First-principles data

At the SevenNet-l3i5 (machine-learned potential) level, the Sb_i× defect in aluminum antimonide (Cmc2_1, orthorhombic) (under +0.5% of biaxial strain in the (11-20) plane, 32-atom cell, Al-rich) shows an E_form of 2.45 eV.
According to revTPSS, TaNbRu2 (P4/mmm, tetragonal) (under -0.8% of biaxial strain in the (001) plane) has an electronic density of states near the Fermi level (within about 0.4 eV) of 0.807 states/eV per atom.
According to DFT-PBEsol, silver arsenide (P6_3cm, hexagonal) has a unit cell dimension a of 7.756 Å and a lattice parameter c of 8.160 Å.
At the LAK level, fcc silver shows an electronic density of states near the Fermi level (within about 0.4 eV) of 0.287 states/eV per atom, a ħω_p (directional average) of 8.963 eV and a (ρλ)_avg over directions of 9.071 10⁻¹⁶ Ω m². In experiments on it, the plasma energy is 9 eV (approximate, Drude plasma energy).
According to DFT (LDA), a sheet of MoSSe (Pm) (1 layer) (remark: doubtful) has an electron affinity of 4.41 eV.
According to PET-OMat-S+D3(BJ) (machine-learned potential), the Si_i× defect in Ge3Si3N8 (R3, rhombohedral) (28-atom cell, from the pure elements) has an E_form of 6.78 eV.
At the AM05 level, the V_S× defect (site 2 of 2) in Hf3S4Se2 (P-3m1, trigonal) (36-atom cell, from the pure elements) (remark: doubtful: it includes the strain energy of another functional's geometry) shows an E_form of 4.27 eV.
According to DFT-PBE, the (110) chalcopyrite copper aluminum ditelluride surface (8.5 Å film) has an electron affinity of 3.88 eV.